{"formula": "single layer of SnS-type PbSnSeTe with Sn and Te in the upper sublayer and Pb and Se in the lower sublayer", "case": "structural relaxation initialized in a polar state", "xc": "r2SCAN+rVV10", "remark": "not checked against measurements", "Pb-Te distance (Pb with 5 neighbors) [Å]": 2.97, "shortest Pb-Se distance (Pb with 5 neighbors) [Å]": 3.03, "longest Pb-Se distance (Pb with 5 neighbors) [Å]": 3.28, "Sn-Se distance (Sn with 5 neighbors) [Å]": 2.70, "shortest Sn-Te distance (Sn with 5 neighbors) [Å]": 3.10, "longest Sn-Te distance (Sn with 5 neighbors) [Å]": 3.23}